GaIn3Se3S [#156], (0001) plane strained biaxially by -3% by PBE+D3 => direction-averaged hole mass mh (harmonic mean) 0.279 mₑ
HfSiC2 [P3m1], +3% biaxial strain in the (0001) plane by WC (remark: doubtful) => direction-averaged hole mass mh (harmonic mean) 1.869 mₑ